DFT results

rutile MgF₂, Sb atom occupying a Mg lattice site, -2.4% biaxial strain in the (001) plane, 1/8 doping by DFT-LDA (remark: doubtful: it includes the strain energy of another functional's geometry) → ΔE_sub 7.68 eV
triclinic In₃Ga₂AlP₆ in P1, Sn atom occupying an In lattice site (site 1 of 2), 1 of 9 replaced by SevenNet-l3i5 (machine-learned potential) → ΔE_sub 0.30 eV
tetragonal ordered Sr₀.₅Ca₀.₅F₂ in P4/mmm, Y atom occupying a Ca lattice site, 1 of 4 replaced by PET-OMat-S (machine-learned potential) → ΔE_sub 1.73 eV
MgSnSTe in R3m, Se substituting for S, 1 in 13 by MACE-MPA-0 (machine-learned potential) → ΔE_sub 0.09 eV
cubic NaAu₂ in Fd3̄m, In atom occupying an Au lattice site, 1 of 16 replaced by PET-MAD-S 1.6 (machine-learned potential) → ΔE_sub 0.02 eV
trigonal Ti₂Si₃C₅ in P3m1, Sc atom occupying a Ti lattice site (site 1 of 2), 1 of 6 replaced by MS2 (remark: doubtful: it includes the strain energy of another functional's geometry) → ΔE_sub 1.45 eV
Si-XII, substitutional Ge dopant (site 2 of 2), 1 of 32 replaced by PET-OMat-S (machine-learned potential) → ΔE_sub 0.21 eV
orthorhombic ordered WS₁.₅Se₀.₅ in Pmm2, Re atom occupying a W lattice site (site 3 of 4), 1 of 8 replaced by PET-OMat-S (machine-learned potential) (remark: doubtful: it includes the strain energy of another functional's geometry) → ΔE_sub 1.24 eV
GeSi6 in P1, Sb substituting for Ge (site 1 of 2), 1 in 4 by DFT (PBEsol) → ΔE_sub 0.85 eV
La3CuGeSe7 in P63, Sb substituting for Se (site 1 of 3), 1 in 14 by DFT (PBEsol) → ΔE_sub 2.53 eV
A15 Nb₃Ir, W atom occupying a Nb lattice site, 1 of 24 replaced by PET-OMat-S (machine-learned potential) → ΔE_sub 0.52 eV
hexagonal ThIr₃B₂ in P6/mmm, Pd atom occupying an Ir lattice site, 1 of 18 replaced by r2SCAN meta-GGA → ΔE_sub 0.59 eV